- La3AlC (Pm-3m): r2SCAN+rVV10 formation energy -0.28 eV per atom